Calculated properties

We ran r²SCAN on the (0001) In₂CaP₂ surface [P6₃/mmc] (outermost layer In, subsurface P, from the bulk band edges) and found that its VBM depth below vacuum is 4.3 eV.

We ran HSE on the (110) C₁₂H₁₆CaK₂N₁₂O₁₆ surface [C2/m] (outermost layer 2 H, subsurface 2 O, from the bulk band edges) and found that its VBM depth below vacuum is 7.5 eV.

When the (010) 6H-perovskite CaBa₃Sb₂O₉ surface (outermost layer Ba₂O₂ (out of Ba₂Sb₂O₂), subsurface 2 O, 2 Sb (out of Ba₂Sb₂O₂) and 4 O, from the bulk band edges) is calculated with HSE, the VBM depth below vacuum is 5.6 eV.

We ran HSE on the (101) ordered Ba₀.₅Sr₀.₅TiO₃ surface [P4/mmm] (outermost layer a half layer of BaO, subsurface TiO₂, from the bulk band edges) and found that its VBM depth below vacuum is 6.4 eV.

When the (103) stannite SnMnCu₂Se₄ surface (outermost layer a half layer of Mn, subsurface Se, from the bulk band edges) is calculated with HSE, the VBM depth below vacuum is 5.6 eV.

We ran HSE on the (110) fluorite-type HgF₂ surface (outermost layer HgF₂, subsurface HgF₂, from the bulk band edges) and found that its VBM depth below vacuum is 8.6 eV.

We ran HSE on the (110) surface of Na2UTeO7 [Ama2] (ending in O over O and O, from the bulk band edges) and found that its VBM depth below vacuum is 7.8 eV.

We ran r²SCAN+rVV10 on the (11-20) ordered Hg₀.₂Cd₀.₈Se surface [R3m] (outermost layer HgCd₄Se₅, subsurface HgCd₄Se₅, from the bulk band edges) and found that its VBM depth below vacuum is 5.8 eV.

We ran r²SCAN+U on the (001) surface of InCrO4 [Cmcm] (ending in half a plane of In over O, from the bulk band edges) and found that its VBM depth below vacuum is 5.9 eV.

We ran HSE on the (11-1) AgZrO₅As surface [C2/c] (outermost layer O, subsurface Zr, from the bulk band edges) and found that its VBM depth below vacuum is 7.5 eV.

We ran r²SCAN on the (10-10) ZnS surface [P3m1] (outermost layer ZnS (out of Zn₃S₃), subsurface Zn₂S₂, from the bulk band edges) and found that its VBM depth below vacuum is 6.4 eV. Experiment gives ZnS (phase not stated) an ionisation energy of 7.5 eV (photothreshold).

We ran HSE on the (110) BaTe₂ surface [I4/mcm] (outermost layer a half layer of Te, subsurface Te, from the bulk band edges) and found that its VBM depth below vacuum is 4.8 eV.

When the (111) half-Heusler RhScTe surface (outermost layer a half layer of Te, subsurface Sc, from the bulk band edges) is calculated with HSE, the VBM depth below vacuum is 4.5 eV.

We ran r²SCAN+rVV10 on the (10-1) BaGeS₃ surface [P2₁/c] (outermost layer BaS, subsurface S, from the bulk band edges) and found that its VBM depth below vacuum is 5.2 eV.

We ran r²SCAN+U on the (101) MnCa₂O₄ surface [I4/mmm] (outermost layer a half layer of O, subsurface Ca, from the bulk band edges) and found that its VBM depth below vacuum is 5.1 eV.

We ran HSE on the (10-10) Hf₂CN₄ surface [P-3m1] (outermost layer a half layer of CN₂, subsurface HfN, from the bulk band edges) and found that its VBM depth below vacuum is 5.7 eV.

When the (100) orthorhombic CaGeO₃ perovskite surface (outermost layer 2 O, subsurface Ca, from the bulk band edges) is calculated with r²SCAN, the VBM depth below vacuum is 7.2 eV.

When the (001) Mg₂B₂₄C surface [P-4n2] (outermost layer a half layer of B, subsurface 10 B, from the bulk band edges) is calculated with r²SCAN, the VBM depth below vacuum is 6.0 eV.

We ran r²SCAN on the (001) NdPS surface [Pnma] (outermost layer S, subsurface S and Nd, from the bulk band edges) (remark: 4f levels left out) and found that its VBM depth below vacuum is 5.5 eV.

We ran r²SCAN+rVV10 on the (101) tetragonal Pb₂CsCl₅ surface (outermost layer a half layer of Cl, subsurface Cl and Pb, from the bulk band edges) and found that its VBM depth below vacuum is 7.0 eV.

We ran HSE on the (110) PbF₂ surface [Fm-3m] (outermost layer a half layer of PbF₂, subsurface PbF₂, from the bulk band edges) and found that its VBM depth below vacuum is 7.3 eV.

When the (31-1) CoF₃ surface [C2/c] (outermost layer 2 F, subsurface F, from the bulk band edges) is calculated with r²SCAN+U, the VBM depth below vacuum is 10.5 eV.

We ran r²SCAN on the (001) CuRbO surface [I4/mmm] (outermost layer CuRbO, subsurface CuRbO, from the bulk band edges) and found that its VBM depth below vacuum is 3.2 eV.

We ran r²SCAN on the (111) surface of Ag7PS6 [P213] (ending in S (out of Ag3S) over 3 Ag and Ag, from the bulk band edges) and found that its VBM depth below vacuum is 5.5 eV.